Calculated properties

With r2SCAN meta-GGA, we obtain for Er2Be2GeO7 (P-421m) (at 600 K) a phonon frequency below which 50% of the heat is carried of 51 cm^-1 and a phonon frequency below which 90% of the heat is carried of 321 cm^-1.